Crystal & Symmetry & Method & Result \\
\hline
AlBeScC$_{2}$ & P3m1, No. 156 & r²SCAN & density 3.37 g/cm³; energy above competing phases -39 meV/atom; cohesive energy 5.87 eV/atom \\
AuPdMo$_{4}$ & Pmma, No. 51 & r²SCAN & density 12.05 g/cm³; energy above competing phases 74 meV/atom; cohesive energy 4.97 eV/atom; states at Fermi level 0.58 per eV per atom \\